First-principles data

Q: What does PET-OMat-S (machine-learned potential) give for ZrAl3-type InPd3 (+1% uniaxial strain along [001]) (remark: without LO-TO splitting)?
A: The highest Γ-point phonon frequency is 192 cm-1.

Q: What does HSEsol give for Lu2N [R-3m, #166] (remark: without LO-TO splitting)?
A: The highest Γ-point phonon frequency is 428 cm-1.